Calculated properties

PBE0-D3(BJ) gives the gas-phase reaction SnBr4 + H2O → SnBr3(OH) + HBr (remark: not checked against measurements; the saddle lies below the separated products; the barrier from the reactants' complex may be much higher) an activation enthalpy at 298 K (one step, from separated reactants) of 72.3 kJ/mol and an activation entropy at 298 K and 1 bar (one step, from separated reactants) of -128 J/(mol K). PBE0-D3(BJ) predicts that the gas-phase reaction SeCl2 + H2O → SeCl(OH) + HCl (remark: not checked against measurements; the barrier from the reactants' complex may be much higher) has an activation enthalpy at 298 K (one step, from separated reactants) of 73.0 kJ/mol and an activation entropy at 298 K and 1 bar (one step, from separated reactants) of -148 J/(mol K). ωB97M-V//PBE0-D3(BJ) predicts that the gas-phase reaction PbH4 → PbH2 + H2 (remark: not checked against measurements) has an activation enthalpy at 298 K (one step) of 174.7 kJ/mol, a Gibbs energy of activation at 298 K and 1 bar (one step) of 168 kJ/mol, a Gibbs energy of activation at 500 K and 1 bar (one step) of 164 kJ/mol and a Gibbs energy of activation at 700 K and 1 bar (one step) of 160 kJ/mol. ωB97M-V//PBE0-D3(BJ) predicts that the gas-phase reaction Ta(iPr)Cl4 → TaHCl4 + propene (remark: not checked against measurements; the saddle lies below the separated products) has an activation enthalpy at 298 K (one step) of 96.3 kJ/mol, a Gibbs energy of activation at 298 K and 1 bar (one step) of 101 kJ/mol, a Gibbs energy of activation at 500 K and 1 bar (one step) of 103 kJ/mol and a Gibbs energy of activation at 700 K and 1 bar (one step) of 105 kJ/mol. ωB97M(2)//PBE0-D3(BJ) gives the gas-phase reaction CrCp2 + HF → CrCpF + CpH (remark: not checked against measurements; a ground state's spin is unsure; the products need a change of spin; the barrier from the reactants' complex may be much higher) an activation enthalpy at 298 K (one step, from separated reactants) of 117.4 kJ/mol.